- ZnRbBP<sub>2</sub>O<sub>8</sub> (space group P-1), p-type carriers: HSE06 + SOC (remark: The holes are so heavy that they may hop rather than move in bands, which the calculation assumes) maximum power factor divided by relaxation time at room temperature 4.3 ×10¹⁰ W/(m K² s), maximum power factor divided by relaxation time at 600 K 6.2 ×10¹⁰ W/(m K² s), maximum power factor divided by relaxation time at 900 K 7.0 ×10¹⁰ W/(m K² s)
- HfZr2Ni4Sb4 (space group I-42m), electrons: HSE06 + SOC maximum power factor divided by relaxation time at room temperature 12 ×10¹⁰ W/(m K² s), maximum power factor divided by relaxation time at 600 K 35 ×10¹⁰ W/(m K² s), maximum power factor divided by relaxation time at 900 K 63 ×10¹⁰ W/(m K² s)